[r²SCAN+rVV10] fully passivated Si(100)-2×1 with one NH2 on each dimer atom along one side of the row and one H on each along the other, band of the wag of NH2 bonded to Si (the lower in wavenumber of 2 such; one mode per cell) at the reacting site after the step N-H* + MoO2Cl2 → N-MoO2Cl* + HCl, cell area 1.2 nm² (remark: not checked against measurements; the product may have lower forms): IR band intensity per simulation cell (electric field along the surface normal) = 52 km/mol
[DD-PBE0 on HSE06 geometries] monoclinic gallium(III) oxide, defect pair of O-site Cl and Ga-site Zn, charge +1, spin 1/2, on the Ga site with 4 O at a mean 1.84 Å and the O site with 3 Ga at a mean 1.91 Å, about C1 symmetry, nucleus: Ga with 4 O at 1.82 to 1.90 Å, 1.9 Å from the atom with the most spin: ⁶⁹Ga quadrupole coupling constant = 29.6 MHz, N↑ − N↓ in the atom's Voronoi cell = -0.004 electrons